DFT results

PET-OMat-S (machine-learned potential) run on tetragonal LaAu2ZnGa (space group I-4m2), point defect Ni_Au, 1 in every 10 substituted (remark: doubtful: it relaxed to a cell whose proportions differ from the given one's by over 8%) finished: substitution energy = 0.50 eV
HSE06 run on Mg3Ag3Zn2 (space group Immm), (100) surface, 5.0 Å film finished: density of states within about 0.2 eV of the Fermi level = 0.398 states/eV per atom